Calculated properties

We ran r²SCAN+rVV10 on a C atom (bonded to 3 H and N; one of 2 alike) of intact adsorbed SiMe3(NMe2) on fluorinated (-111) face of monoclinic-phase HfO2 carrying 18.3 fluorine atoms per square nanometer (areal coverage of 0.76 per square nanometer) (remark: the surface is metastable, as it has a lower form; a bond of the surface opens) and found that its bond distance R(C–H) is 1.09 Å, its bond distance R(C–N) is 1.50 Å and its height above the topmost non-hydrogen atom of the adsorbate-free surface is 2.0 Å.

We ran DFT (r2SCAN) on a Ga atom (bonded to 4 O; 2.72 Å from the defect) at interstitial H (charge -1; as a hydroxyl; nearest metals Ga at 2.5 Å, In at 2.6 Å, Ga at 2.7 Å, Ga at 3.0 Å and Ga at 3.1 Å) in amorphous indium gallium oxide with an atomic In:Ga ratio of 1:5 (remark: such values missed their lab check; a learned potential made the glass; metals trap two of the electrons, and in HSE06 such forms are almost never as stable as charge +1) and found that its gallium-71 quadrupolar coupling C_Q is 12.0 MHz and its asymmetry η_Q of the quadrupole coupling tensor is 0.62.

We ran ωB97M-V//ωB97X-D3(BJ) on gaseous SF3 (name: sulfur trifluoride) and found that its S 3p component of the MO hosting the attached electron after geometry relaxation of the anion is 74 %, its F 2p component of the MO hosting the attached electron after geometry relaxation of the anion is 25 % and its RMS orbital radius of the additional electron in the relaxed negative ion is 1.4 Å.

We ran HISS on the F dopant at the O site of amorphous In-Zn-O with cation ratio In:Zn = 5:1 (Fermi level at the conduction band edge, reference states ½F2 and ½O2, oxygen site with original nearest neighbors Zn (2.07 Å) and In (2.16, 2.19, 2.33 Å)) (remark: a learned potential made the glass; not checked against measurements; one site in one model) and found that its ΔE_f (charge +1) is -0.96 eV.

When *BHF → *BH + *F over Ir(111) is calculated with harmonic transition-state theory on rev-vdW-DF2 (remark: this method missed its lab check on barriers; only an estimate, as no saddle converged), the log10(k_1/s⁻¹), forward step, T = 200 °C is 2.9, the log10(k_1/s⁻¹), forward step, T = 300 °C is 4.4, the log10(k_1/s⁻¹), forward step, T = 400 °C is 5.6 and the log10 of the backward rate constant in site⁻¹ s⁻¹ at 300 °C and unit coverages is 9.2.

We ran ωB97X-D3(BJ) on gaseous CF2=CH (name: 2,2-difluorovinyl radical) and found that its net charge on the CH group from Hirshfeld population analysis is -0.01 e, its partial charge (Hirshfeld) of the C not bound to any H is 0.12 e, its partial charge per F atom (Hirshfeld) is -0.06 e, its Hirshfeld ρ_s(CH group) is 0.89, its Hirshfeld atomic spin population of the C with no bonded H neighbors is 0.06 and its Hirshfeld spin population on each F atom is 0.04.

We ran HSE06-D3(BJ)//r²SCAN+rVV10 on the reaction SiH2Cl2(g) + H* → SiHCl2* + H2(g) (exchange with a surface group; the two bonds swap partners) at a surface Ge atom on Ge(111) surface covered with adsorbed hydrogen (1.25 nm² slab cell) (remark: not checked against measurements) and found that its surface reaction barrier from the adsorbed reactant, E_act is 2.19 eV, its transition-state energy relative to the separated reactants is 1.84 eV, its reverse reaction barrier relative to the adsorbed product state is 2.47 eV and its effective energy barrier including the desorption step (largest climb from any state to any later state) is 2.19 eV.

We ran transition-state theory on ωB97M-V//r²SCAN+rVV10 on tetrakis(dimethylamido)hafnium adsorbed on a full inhibitor layer of bis(dimethylamino)dimethylsilane (bound by SiMe2(NMe2)2 + H* → SiC4H12N* + C2H7N; 2.1 per nm²) on amorphous SiO2 with 4.1 OH/nm² (lateral cell area: 1.45 nm²) (remark: not checked against measurements; one patch of a glass that a learned potential made; the slab has a lower form; with estimated vibrations) and found that its base-10 logarithm of the rate constant for desorption of the intact molecule in s⁻¹ at 150 °C is 10.3 and its base-10 logarithm of the rate constant for desorption of the intact molecule in s⁻¹ at 250 °C is 12.0.